Calculated properties

- osmium nitride (Os<sub>2</sub>N) (P6<sub>3</sub>/mmc): r²SCAN+rVV10 D(E) averaged from about 0.2 eV below to about 0.2 eV above E<sub>F</sub> 0.634 states/eV per atom
- BaCaSe6 (Amm2): PET-OMat-S+D3(BJ) (machine-learned potential) average volume per atom 29.7 Å^3/atom
- potassium cadmium tin sulfide (K<sub>2</sub>CdSnS<sub>4</sub>) (I-4), pressure: 0.5 GPa: r2SCAN theoretical VBM–CBM gap 2.37 eV [experiment: K2CdSnS4 (monoclinic) at ambient pressure: band gap 2.2 eV]
- VTa (Cmmm), on the lattice of VMo: HISS theoretical VBM–CBM gap 0.00 eV
- Cd3STe2 (Imm2): PET-OMAD-S (machine-learned potential) average volume per atom 30.7 Å^3/atom
- NaRbKSb (F-43m): r2SCAN (remark: doubtful) reciprocal of the direction-averaged inverse hole effective mass 2.294 m_e
- Ge<sub>2</sub>S<sub>3</sub> (R-3), -1% strain applied along the [0001] axis: r²SCAN+rVV10 average volume per atom 21.1 Å^3/atom
- ZrRuCuZn (Pmmm): SevenNet-l3i5 (machine-learned potential) (remark: doubtful: it relaxed to a cell whose proportions differ from the given one's by over 8%) modulus of rigidity (Hill average) 38.44 GPa, modulus of elasticity (Hill average) 106.0 GPa, Hill-averaged Poisson ratio 0.379, isotropic aggregate V<sub>P</sub> 4.822 km/s, polycrystalline transverse sound velocity 2.127 km/s, Θ<sub>D</sub> (elastic) 285.5 K